compound & symmetry & theory & remark & extinction coefficient at 589 nm \\
\hline
tin diselenide & P6_3/mmc & r2SCAN+D3(BJ) & doubtful & 1.742 \\